First-principles data

| Compound | Method | Remark | Result |
|---|---|---|---|
| dissociative electron ionisation of an isolated PtOBr molecule into PtO⁺, atomic bromine and 2 outgoing electrons | CCSD(T)//ωB97X-D3(BJ) | not checked against measurements; some of this molecule's thresholds have a large triples correction; a ground state's spin is unsure | thermodynamic threshold energy at 0 K 12.72 eV |
| the reaction C2H2* + O* → CHC* + OH* on Ru(10-11) | r²SCAN+rVV10//rev-vdW-DF2 | the same calculation in rev-vdW-DF2 missed its lab check | activation energy E_a (reference: reactants adsorbed separately) 1.36 eV |